Simulation summary

Q: What does r2SCAN with half a core hole give for an O atom (neighbours Ga at 1.85 Å (which has 4 O), Zn at 2.10 Å (4 O), In at 2.22 Å (5 O), In at 2.25 Å (5 O)) in reduced-density amorphous InGaZnO4 (ρ = 5.24 g cm⁻³) (defect-free, quenched sample 7, 1 eV broadening, energy scale calibrated to ZnO's measured peak) (remark: not checked against measurements; a learned potential made the glass)?
A: The X-ray absorption cross-section σ at O K-edge peak 1 of 4 is 1.48 Mb, the O K-edge XAS peak cross-section (peak 2 of 4) is 0.79 Mb, the oxygen K-edge X-ray absorption cross section at peak 3 of 4 is 0.82 Mb and the oxygen K-edge X-ray absorption cross section at peak 4 of 4 is 0.79 Mb.

Task: estimate the r2SCAN with half a core hole result for an O atom (of a hydroxyl; neighbours In at 2.13 Å (which has 5 O), Zn at 2.16 Å (4 O), In at 2.22 Å (5 O); H at 0.976 Å; 0.98 Å from the defect) at interstitial H (charge +1; as a hydroxyl; nearest metals In at 2.6 Å, In at 2.7 Å, Zn at 2.9 Å, In at 3.2 Å and In at 3.3 Å) in amorphous multicomponent oxide with In, Ga and Zn cations in a mole ratio of 4:2:3 (1 eV broadening, energy scale calibrated to ZnO's measured peak) (remark: not checked against measurements; a learned potential made the glass).
Answer: X-ray absorption cross-section σ at O K-edge peak 1 of 3 0.71 Mb, O K-edge XAS peak cross-section (peak 2 of 3) 1.62 Mb and oxygen K-edge X-ray absorption cross section at peak 3 of 3 0.70 Mb

Q: What does LAK with a full core hole on r2SCAN geometries give for an O atom (neighbours Ga at 1.84 Å (which has 4 O), Zn at 1.91 Å (3 O), Zn at 1.99 Å (4 O); 3.03 Å from the defect) at an O vacancy (charge +2; the missing O was bonded to 1 Ga and 3 Zn; nearest metals Zn at 2.3 Å, Zn at 2.4 Å, Zn at 2.5 Å, Ga at 3.1 Å and Zn at 3.4 Å) in amorphous Ga-Zn-O with Ga:Zn = 1:5 (1 eV broadening, energy scale calibrated to ZnO's measured peak) (remark: not checked against measurements; a learned potential made the glass; includes a lasting rearrangement of the glass)?
A: The X-ray absorption cross-section σ at O K-edge peak 1 of 2 is 1.07 Mb and the O K-edge XAS peak cross-section (peak 2 of 2) is 0.46 Mb.

Q: What does LAK with a full core hole on r2SCAN geometries give for an O atom (neighbours Zn at 1.91 Å (which has 4 O), In at 2.09 Å (6 O), In at 2.18 Å (6 O), In at 2.64 Å (5 O)) in amorphous In-Zn-O with In:Zn = 2:1 (defect-free, quenched sample 6, 1 eV broadening, energy scale calibrated to ZnO's measured peak) (remark: not checked against measurements; a learned potential made the glass)?
A: The X-ray absorption cross-section σ at O K-edge peak 1 of 3 is 1.00 Mb, the O K-edge XAS peak cross-section (peak 2 of 3) is 0.90 Mb and the oxygen K-edge X-ray absorption cross section at peak 3 of 3 is 0.54 Mb.